First-principles data

| formula | symmetry | case | method | remark | result |
|---|---|---|---|---|---|
| Ge(100)-(2×1), with one H on each dimer atom | - | band of the rock of CH3 bonded to N (the 2nd highest in wavenumber of 3 such; 3 modes per cell) at the reacting site after the step Ge-H* + Hf(NMe2)4 → Ge-Hf(NMe2)3* + HNMe2, 1.3 nm² cell | DFT (PBEsol) | not checked against measurements; the product may have lower forms | infrared intensity (per cell, field normal to the surface) 4.2 km/mol |
| silanol-terminated SiO2 (α-cristobalite, (101) face) with 4.9 single ≡Si–OH sites per nm² | - | Ir atom (in a molecule with no bond to the surface; bonded to 9 C) of intact adsorbed (1,5-cyclooctadiene)(ethylcyclopentadienyl)iridium, adsorbed at a surface density of 0.61 × 10¹⁴ per cm² | r2SCAN+rVV10 | - | shortest bond length Ir-C 2.10 Å; longest bond length Ir-C 2.29 Å; height above the adsorbate-free surface's top heavy atom 2.7 Å |
| GaAs | F-43m | Cr on Ga's site at the As core of the perfect 60° dislocation, Burgers vector 1/2⟨110⟩, line along ⟨110⟩, glide plane (111), core structure: glide set, with a 5/7 ring and a single period, one defect per 16.0 Å of line | HSE06 on r2SCAN geometries | the same calculation in r2SCAN missed its lab check in Si | binding energy to the dislocation (positive if they attract, Fermi level at mid-gap, charge 0 at the core and -1 in the bulk) 0.90 eV; binding energy to the dislocation (positive if they attract, charge 0) 0.97 eV; binding energy to the dislocation (positive if they attract, charge -1) 0.78 eV |
| anatase TiO2 with 1 Zn for Ti and 2 Ta for Ti in 16 formula units | - | lowest arrangement found, stress-free, space group P-4m2 | DD-PBE0 on r2SCAN+rVV10 geometries | not checked against measurements | theoretical band gap 3.56 eV |
| breaking of the Si-N bond by HF2⁻(aq) in SiN_x modeled as the cluster SiF3-NHSiH3 | - | with 2 extra explicit water molecules and 1 M etchant, via an associative route | r2SCAN-D4/SMD//B3LYP-D4 | this method missed its lab check | Gibbs energy of the product complex relative to the separated reactants (25 °C) -75.2 kJ/mol |
| an O vacancy with added H near the interface of Si4O5N2 on Si(001) | - | 4.7 Å into the amorphous Si4O5N2 from interface 1 | hybrid DFT (HSE06) | one site in one model; the passivant doesn't stay bonded at the defect; the defect moves or rebonds away from this site; its rebonding leaves an atom further out short of a bond; its depth differs with its charge | net spin moment (charge state +2) 1 μB; length of the H atom's shortest bond, to N (charge state +2) 1.031 Å; intrinsic atomic orbital (IAO) charge of the H atom (charge state +2) 0.36 e; largest Hirshfeld spin of one atom, on Si (charge state +2) 0.67 μB |
| SnS-type monolayer of Sn2STe (Sn and S above, Sn and Te below) | - | lowest form kept from a search in a 2×2 cell, on the polar form's lattice, space group Cmm2 | r2SCAN+rVV10 | not checked against measurements; the gap closes away from the polar form, so it's sensitive to the k-mesh; only roughly relaxed, and may have returned to the polar or another known form | energy relative to the polar form 13.00 meV per 4-atom cell |
| bare anatase TiO2(101) | - | surface Ti atom (bonded to 5 O, and to N of the adsorbate; 0.6 Å below the adsorbate-free surface's top heavy atom) beside intact adsorbed SiMe3(NMe2), coverage 0.86 per nm² | HSE06 ΔSCF on r2SCAN+rVV10 geometries | its lab check passed, but had no case like this; its calibration, in a metal, may not carry over; less sure, as electrons probably drifted into a level that the hole pulls down; less sure for a transition metal in a compound | core-level Ti 2p3/2 binding energy (from the vacuum level of the adsorbate-free surface, calibrated to one measured line) 463.60 eV |
| surface-fluorinated α-Al2O3(0001), 10.2 F nm⁻² | - | reaction Al(dmae)* + 2 F* → Al vacancy + AlF2(dmae)(g) (dmae = 2-dimethylaminoethoxide) at a top Al atom (originally bonded to 3 F and 3 O), reconstructed surface, 1.37 nm² cell | rev-vdW-DF2//r2SCAN+rVV10 | not checked against measurements; the surface has many rebuilt forms, and lower ones may exist | desorption energy of the etch product 5.40 eV |
| Si dangling bond (backed by three N) with added Cl near the interface of SiO2 on Si3N4 (model 2) | - | a-Si3N4 side of interface 1, d = 2.3 Å | DFT (r2SCAN) | one site in one model; the site was built around H, so may be tight; a lower structure may be missing; not checked against measurements | binding energy (positive if bound) relative to a free Cl atom (charge 0 before and after) 4.35 eV; binding energy (positive if bound) relative to a free Cl atom (Fermi level at the VBM of amorphous Si3N4) 3.68 eV; binding energy (positive if bound) relative to a free Cl atom (Fermi level at mid-gap of amorphous Si3N4) 4.35 eV; binding energy (positive if bound) relative to a free Cl atom (Fermi level at the CBM of amorphous Si3N4) 2.92 eV |
| adsorbate-free 4H-SiC(11-20) surface | - | surface Si atom (bonded to 3 C, and to O of the adsorbate; 0.1 Å below the adsorbate-free surface's top heavy atom) beside intact adsorbed EtOH, adsorbed at a surface density of 0.93 × 10¹⁴ per cm² | r2SCAN ΔSCF on r2SCAN+rVV10 geometries | at best metastable, as a reacted form is lower | core-level Si 2p3/2 binding energy (from the vacuum level of the adsorbate-free surface, calibrated to one measured line) 105.73 eV; core-level Si 2p3/2 binding-energy shift (relative to the substrate's own line) 0.20 eV; initial-state part of the Si 2p3/2 shift (relative to the substrate's own line) -0.05 eV; final-state (screening) part of the Si 2p3/2 shift (relative to the substrate's own line) 0.25 eV |
| gas-phase dissociation ScH(NMe2)2⁻ → ScH(NMe2)⁻ + NMe2 | - | - | ωB97M-V//ωB97X-D3(BJ) | not checked against measurements | dissociation energy at 0 K 3.45 eV |
| aqueous conversion of [Bi(NH3)3(H2O)5]³⁺ (distorted dodecahedral, singlet) to [Bi(NH3)3(H2O)2]³⁺ (square pyramidal, singlet) | - | atom balance closed with H2O(liq) | r2SCAN-D4/SMD//B3LYP-D4 with no outer waters | not checked against measurements | standard Gibbs energy change at 25 °C 2.6 kJ/mol |
| Si monovacancy near the interface between Al2O3 and Si(001) | - | 0.2 Å into the Si from interface 1, the upper (001) face of Si against Al2O3, at a site bonded to 2 O + 2 Si | hybrid DFT (HSE06) | one site in one model; one charge is only metastable; includes a wider rearrangement of the stack; its rebonding leaves an atom further out short of a bond; not converged with the cell's size; this method missed its lab check; includes rebonding | vertical level above valence band of Si (charge -1 to 0) 0.93 eV; relaxation energy after the vertical transition (charge -1 to 0) 0.80 eV; mass-weighted displacement ΔQ between the charge states (0/-1) 29.2 amu^½ Å |
| bare rutile SnO2(110) | - | Si atom (in C3H9Si; bonded to 3 C, and to O of the surface) of reacted SiMe3Cl (split into C3H9Si (on O) and Cl (on Sn)), coverage 0.78 per nm² | HSE06 ΔSCF on r2SCAN+rVV10 geometries | its lab check passed, but had no case like this; other products may be lower | core-level Si 2p3/2 binding energy (from the vacuum level of the adsorbate-free surface, calibrated to one measured line) 106.73 eV |
| the gas-phase protolysis Mo((CH3)3CN)2Cl2 + HCOOH → Mo((CH3)3CN)2(HCOO)Cl + HCl | - | - | ωB97X-D3(BJ) | - | reaction entropy at 298 K and 1 bar -25.3 J/(mol K); zero-point contribution to the reaction enthalpy -11.1 kJ/mol |